## Pb<sub>4</sub>TeSe<sub>3</sub> in Pm-3m, neutral vacancy on the tellurium sublattice, 32-atom supercell, referenced to the pure elements
GGA-PBEsol results
defect formation energy: 1.59 eV

## Hf<sub>2</sub>ZrW<sub>3</sub>N<sub>6</sub> in P-6, neutral vacancy on the hafnium sublattice (site 2 of 2), 36-atom supercell, referenced to the pure elements
GGA-PBEsol results
defect formation energy: 4.72 eV

## Mg<sub>3</sub>Zn<sub>2</sub>O<sub>5</sub> in I4/mmm, (110) facet, t<sub>film</sub> = 6.4 Å
GGA-PBE results
electron affinity: 2.73 eV

## Ru (ruthenium) in Fm-3m, (001) facet, t<sub>film</sub> = 13.1 Å
PET-OMAD-S (machine-learned potential) results
surface energy: 3.28 J/m²